Q: What does r2SCAN with HSE06 band edges give for a vacancy on the O sublattice in barium gallium oxide (BaGa₄O₇) in Pmn2₁ (4b position, fractional coordinates 0.13, 0.72, 0.86) (remark: further charges may be stable)?
A: The transition level above valence band (+2/0) is 2.65 eV and the transition level below conduction band (+2/0) is 1.93 eV.